{"compound": "delta′-NbN", "system": "As_Nb center, 1 out of 24", "method": "rev-vdW-DF2", "remark": "doubtful: it includes the strain energy of another functional's geometry", "substitution energy [eV]": 5.15}
{"compound": "ScGe₂TaO₈", "space_group": "I-4", "system": "Mo_Ta center, 1 out of 4", "method": "GGA-PBEsol", "substitution energy [eV]": 4.24}
{"compound": "zero-dimensional perovskite Cs₄PbBr₆", "space_group": "R-3c", "system": "In_Pb center, 1 out of 4", "method": "PET-OMat-S+D3(BJ) (machine-learned potential)", "substitution energy [eV]": 0.91}
{"compound": "HfNi3Zn2", "space_group": "P-3m1", "system": "Cd substituting for Zn (next to 3 Hf, 8 Ni and 3 Zn), 1 in 12", "method": "PET-OMat-S (machine-learned potential)", "substitution energy [eV]": 0.71}
{"compound": "Cd₃ZnS₃Se", "space_group": "Amm2", "system": "Au_Cd center (next to 2 S and 2 Se), 1 out of 12", "method": "GGA-PBEsol", "substitution energy [eV]": 1.90}
{"compound": "Zr₂V₃Al", "space_group": "R-3m", "system": "Zn_Al center, 1 out of 4", "method": "GGA-PBEsol", "substitution energy [eV]": 0.44}
{"compound": "MgCdZn2Te4", "space_group": "Amm2", "system": "Cu substituting for Zn, 1 in 8", "method": "GGA-PBEsol", "substitution energy [eV]": 1.25}
{"compound": "Y₂Sc₃InN₆", "space_group": "P4mm", "system": "Cd_In center, 1 out of 4", "method": "r2SCAN+SOC", "remark": "doubtful", "substitution energy [eV]": 1.30}